* Ba2PtPd in P2_1/m: DFT (r2SCAN) shortest distance between two atoms 2.852 Å
* monoclinic ferric arsenate in P2_1/c: DFT (r2SCAN) (remark: not the ground state) shortest distance between two atoms 1.676 Å
* Ca2Ag3In2 in C2/m: DFT (r2SCAN) shortest distance between two atoms 2.830 Å
* BeCuGaSe3 in Cm: hybrid DFT (HSE06) shortest distance between two atoms 2.193 Å
* CsRb4F5 in C2/m: hybrid DFT (HSE06) shortest distance between two atoms 2.801 Å
* CaP4 in P2_1/c: hybrid DFT (HSE06) shortest distance between two atoms 2.167 Å
* Mn4FeNi5 in C2/m: DFT (PBEsol) shortest distance between two atoms 2.455 Å
* La8AuZn2 in C2/m: DFT (r2SCAN) shortest distance between two atoms 3.022 Å